Calculated properties

With ωB97X-D3(BJ), we obtain for the transition state of the gas-phase oxidative addition Pt(CH3)2(cod) + Cl2 → Pt(CH3)2(cod)Cl2 (singlet path; cod: 1,5-cyclooctadiene) a d(Cl–Cl) of the breaking bond of 3.27 Å, a Mayer bond index of the cleaving Cl–Cl bond of 0.04, a shorter incipient Pt-Cl bond distance of 2.24 Å, a MBO of the shorter forming Pt···Cl bond at the TS of 1.03, a r(Pt–Cl) of the longer forming bond of 4.42 Å and a longer forming Pt-Cl bond, Mayer bond order of 0.08.